Computed values

| formula | space group | functional | remark | result | measured |
|---|---|---|---|---|---|
| Ga<sub>4</sub>PAs<sub>2</sub>Sb | Pm, #6 | PET-MAD-S 1.6 (machine-learned potential) | - | G<sub>Hill</sub> 40.02 GPa; E<sub>VRH</sub> 98.82 GPa; isotropic Poisson ratio (VRH) 0.235; estimated Vickers hardness (empirical correlation) 6.042 GPa; aggregate compressional wave velocity V<sub>P</sub> 4.745 km s⁻¹; polycrystalline transverse sound velocity 2.793 km s⁻¹ | - |
| WZr | Cmmm, #65 | PET-OMat-S (machine-learned potential) | - | G<sub>Hill</sub> 23.94 GPa; E<sub>VRH</sub> 68.33 GPa; isotropic Poisson ratio (VRH) 0.427; aggregate compressional wave velocity V<sub>P</sub> 3.919 km s⁻¹; polycrystalline transverse sound velocity 1.397 km s⁻¹; Θ<sub>D</sub> (elastic) 178.3 K | - |
| ordered Mg<sub>0.75</sub>Zn<sub>0.25</sub>O | P4/mmm, #123 | DFT (PBE) | - | G<sub>Hill</sub> 102.8 GPa; E<sub>VRH</sub> 252.7 GPa; relative energy vs. the Cmmm polymorph 1.14 meV atom⁻¹ | - |
| PbHfSr<sub>2</sub>O<sub>6</sub> | P4/mmm, #123 | DFT (PBEsol) | - | G<sub>Hill</sub> 80.63 GPa; E<sub>VRH</sub> 205.1 GPa; C<sub>11</sub> 305.3 GPa; C<sub>12</sub> 71.82 GPa; C<sub>13</sub> 73.93 GPa | - |
| HfSe<sub>2</sub> | I-42d, #122 | DFT (PBEsol) | doubtful: it relaxed to a cell whose proportions differ from the given one's by over 8% | G<sub>Hill</sub> 7.91 GPa; E<sub>VRH</sub> 20.16 GPa; C<sub>11</sub> 21.16 GPa; C<sub>12</sub> 6.29 GPa; C<sub>13</sub> 15.15 GPa | - |
| wurtzite CdTe | - | DFT (PBE) | - | G<sub>Hill</sub> 12.92 GPa; E<sub>VRH</sub> 34.49 GPa; C<sub>11</sub> 53.05 GPa; C<sub>12</sub> 28.19 GPa; C<sub>13</sub> 22.35 GPa | CdTe (F-43m): shear modulus 14.2 GPa; CdTe (cubic, F-43m): Young's modulus 36.52 GPa |
| Cr<sub>2</sub>ZnO<sub>4</sub> | I4<sub>1</sub>/amd, #141 | PET-OMat-S+D3(BJ) (machine-learned potential) | doubtful | G<sub>Hill</sub> 84.21 GPa; E<sub>VRH</sub> 217.9 GPa; isotropic Poisson ratio (VRH) 0.294; aggregate compressional wave velocity V<sub>P</sub> 7.466 km s⁻¹; polycrystalline transverse sound velocity 4.035 km s⁻¹; Θ<sub>D</sub> (elastic) 608.4 K | - |
| Sr5Zn4Al | P4/mmm | SevenNet-l3i5 (machine-learned potential) | - | G<sub>Hill</sub> 13.01 GPa; E<sub>VRH</sub> 33.15 GPa; C<sub>11</sub> 36.57 GPa; C<sub>12</sub> 17.61 GPa; C<sub>13</sub> 18.49 GPa; C<sub>33</sub> 38.15 GPa | - |
| Ga<sub>5</sub>AlN<sub>6</sub> | Cm, #8 | GFN1-xTB (tight binding) | - | G<sub>Hill</sub> 52.12 GPa; E<sub>VRH</sub> 132.7 GPa; isotropic Poisson ratio (VRH) 0.273; estimated Vickers hardness (empirical correlation) 7.870 GPa; aggregate compressional wave velocity V<sub>P</sub> 5.811 km s⁻¹; polycrystalline transverse sound velocity 3.245 km s⁻¹ | - |
| Co<sub>3</sub>Zr<sub>3</sub>Ge<sub>2</sub>Si | P-62m, #189 | PET-OMat-S (machine-learned potential) | - | G<sub>Hill</sub> 76.03 GPa; E<sub>VRH</sub> 196.3 GPa; C<sub>11</sub> 226.8 GPa; C<sub>12</sub> 105.9 GPa; C<sub>13</sub> 125.0 GPa; C<sub>33</sub> 251.7 GPa | - |
| In<sub>2</sub>Sr | P6/mmm, #191 | PET-MAD-S 1.6 (machine-learned potential) | - | G<sub>Hill</sub> 26.06 GPa; E<sub>VRH</sub> 62.23 GPa; C<sub>11</sub> 98.04 GPa; C<sub>12</sub> 18.92 GPa; C<sub>13</sub> 21.38 GPa; C<sub>33</sub> 30.68 GPa | - |
| NiAl7 | Cmmm | EAM (force field) | - | G<sub>Hill</sub> 31.92 GPa; E<sub>VRH</sub> 85.44 GPa | - |
| ordered Zn<sub>0.5</sub>Mg<sub>0.5</sub> | P4/mmm, #123 | PET-OMAD-S (machine-learned potential) | doubtful | G<sub>Hill</sub> 22.48 GPa; E<sub>VRH</sub> 59.12 GPa; isotropic Poisson ratio (VRH) 0.315; aggregate compressional wave velocity V<sub>P</sub> 4.386 km s⁻¹; polycrystalline transverse sound velocity 2.280 km s⁻¹; Θ<sub>D</sub> (elastic) 294.2 K | - |
| Ga<sub>2</sub>AsCl | Pmn2<sub>1</sub>, #31 | PET-MAD-S 1.6 (machine-learned potential) | - | G<sub>Hill</sub> 13.04 GPa; E<sub>VRH</sub> 34.14 GPa; isotropic Poisson ratio (VRH) 0.309; aggregate compressional wave velocity V<sub>P</sub> 3.485 km s⁻¹; polycrystalline transverse sound velocity 1.831 km s⁻¹; Θ<sub>D</sub> (elastic) 204.1 K | - |
| K3SbTe4 | I-43m | DFT (PBEsol) | - | G<sub>Hill</sub> 4.04 GPa; E<sub>VRH</sub> 10.99 GPa; C<sub>11</sub> 24.58 GPa; C<sub>12</sub> 7.43 GPa; C<sub>44</sub> 2.31 GPa | - |
| SnCuAg<sub>2</sub> | Pm, #6 | MACE-MPA-0 (machine-learned potential) | - | G<sub>Hill</sub> 18.91 GPa; E<sub>VRH</sub> 52.30 GPa | - |